Computed values

rutile SnO2 in P42/mnm, complex of a Sn monovacancy and an O monovacancy (VSn–VO), minimum-energy configuration at every charge state; DD-r²SCAN (remark: the supercell may bias an open shell's anisotropy; not checked against measurements); dΔE_f/dε for (001) in-plane biaxial strain (positive in tension), q = -1, εF = 0 at the VBM -180 meV/%; dE_f/dε for uniaxial stress ∥ [100] (ε > 0 in tension, q = -1, EF = E_VBM, min. over orientations) -48 meV/%; max ∂E_form/∂ε for [100] uniaxial stress, tension positive, maximum taken over orientations, charge state q = -1, εF = VBM -24 meV/%
beta-Si3N4 in P63/m, Hg on Si's site, in its lowest form at each charge; DD-r²SCAN (remark: the supercell may bias an open shell's anisotropy; not checked against measurements); formation energy sensitivity to equibiaxial tensile strain in the (001) plane for the defect with charge 0, ∂E_form/∂ε -390 meV/%; dE_f/dε for uniaxial stress ∥ [100] (ε > 0 in tension, q = 0, min. over orientations) -211 meV/%; strain derivative of the defect formation energy for uniaxial stress along [100] (tensile strain positive), charge state 0, maximum over defect orientations -15 meV/%
bixbyite In2O3 in Ia-3, Mg on In's site next to a vacancy of O, in its lowest form at each charge; HSEsol (remark: the supercell may bias an open shell's anisotropy; not checked against measurements); biaxial strain coefficient of the defect formation energy ((001) plane, tensile positive), lowest value over all orientations, charge state +2, Fermi energy at the valence-band edge -17 meV/%; largest (most positive) strain derivative of the formation energy among defect orientations, (001) biaxial tension, charge state +2, Fermi level at the valence band maximum 77 meV/%; dE_f/dε for uniaxial stress ∥ [110] (ε > 0 in tension, q = +2, EF = E_VBM, min. over orientations) -28 meV/%; max ∂E_form/∂ε for [110] uniaxial stress, tension positive, maximum taken over orientations, charge state q = +2, εF = VBM 58 meV/%
HfSiO4 in I41/amd, Hf monovacancy (VHf), minimum-energy configuration at every charge state; HSE06 (remark: a doubtful state; not checked against measurements); dΔE_f/dε for (001) in-plane biaxial strain (positive in tension), q = -4, εF = 0 at the VBM -193 meV/%; strain coefficient of the formation energy for uniaxial stress along [100], tension positive, charge state q = -4, EF = VBM -92 meV/%
monoclinic HfO2 in P21/c, substitutional W impurity at the Hf site (WHf), minimum-energy configuration at every charge state; HSE06 (remark: the supercell may bias an open shell's anisotropy; not checked against measurements); dΔE_f/dε for (001) in-plane biaxial strain (positive in tension), q = +1, εF = 0 at the VBM 121 meV/%; strain coefficient of the formation energy for uniaxial stress along [100], tension positive, charge state q = +1, EF = VBM 65 meV/%
InGaZnO4 in P2/m, Ir on Ga's site, with its cations ordered, in its lowest form at each charge; HSE06 (remark: the supercell may bias an open shell's anisotropy; not checked against measurements); formation energy sensitivity to equibiaxial tensile strain in the (001) plane for the defect with charge 0, ∂E_form/∂ε -83 meV/%; strain derivative of the defect formation energy under uniaxial tension along [100], charge state 0 1 meV/%
Cu2O in Pn-3m, substitutional N impurity at the O site (NO), minimum-energy configuration at every charge state; r²SCAN (remark: the supercell may bias an open shell's anisotropy; not checked against measurements); biaxial strain coefficient of the defect formation energy ((001) plane, tensile positive), lowest value over all orientations, charge state +1, Fermi energy at the valence-band edge -23 meV/%; largest (most positive) strain derivative of the formation energy among defect orientations, (001) biaxial tension, charge state +1, Fermi level at the valence band maximum 44 meV/%; dE_f/dε for uniaxial stress ∥ [110] (ε > 0 in tension, q = +1, EF = E_VBM, min. over orientations) -12 meV/%; max ∂E_form/∂ε for [110] uniaxial stress, tension positive, maximum taken over orientations, charge state q = +1, εF = VBM 9 meV/%
alpha-Al2O3 in R-3c, substitutional Hf impurity at the Al site (HfAl), minimum-energy configuration at every charge state; r²SCAN (remark: the supercell may bias an open shell's anisotropy; not checked against measurements); formation energy sensitivity to equibiaxial tensile strain in the (001) plane for the defect with charge 0, ∂E_form/∂ε -379 meV/%; strain derivative of the defect formation energy under uniaxial tension along [100], charge state 0 -134 meV/%